Simulation summary

zinc-blende indium monophosphide, wavelength: 1550 by DFT-HSE06 -> HSE06 refractive index at 1550 nm 2.94, HSE06 birefringence at 1550 nm 0.000